DFT results

formula	case	theory	remark	activation barrier (from the adsorbed state) [eV]	reverse barrier (from the adsorbed products) [eV]	overall barrier (largest rise from any state to a later one, desorption included) [eV]
low-cristobalite SiO₂(101) with 4.9 single silanol groups per square nanometre	reaction O-H* + Mn(EtCp)2 → O-Mn(EtCp)* + EtCpH (first ligand exchange), surface cell area 1.63 nm²	ωB97M-V//r2SCAN+rVV10	r2SCAN+rVV10 missed its lab check on barriers; a higher saddle may lie on the way; a spin crossing wasn't calculated	0.58	0.89	1.21